When SnIn in No. 12 is calculated with AM05 (remark: doubtful: it includes the strain energy of another functional's geometry), the energy of formation is 0.03 eV/atom.

When SnZrS4 in No. 10 is calculated with TPSS (remark: doubtful: it includes the strain energy of another functional's geometry), the energy of formation is -0.93 eV/atom.

When ordered In0.5Ga0.5S in No. 186 is calculated with PET-OMat-S+D3(BJ) (machine-learned potential), the energy of formation is -0.63 eV/atom.

We ran SevenNet-0 (machine-learned potential) on In6Au3CuCo2 in No. 10 and found that its energy of formation is -0.03 eV/atom.

When gamma-lithium aluminium oxide is calculated with PBEsol+D3(BJ) (remark: doubtful: it includes the strain energy of another functional's geometry), the energy of formation is -2.75 eV/atom. Measurements on LiAlO2 (P41212) find a formation enthalpy of -1188.7 kJ/mol, or -3.0799 eV/atom (γ, 298.15 K, solution calorimetry).

We ran rev-vdW-DF2 on a two-dimensional (2D) nanosheet of NiMnCl2I2 in No. 8 (1 ML) and found that its energy of formation is -0.63 eV/atom.

We ran LDA on BiSbSe3 in No. 160 and found that its energy of formation is -0.31 eV/atom.

We ran PET-OMAD-S (machine-learned potential) on SrMg2N2 in P-3m1 and found that its energy of formation is -0.81 eV/atom.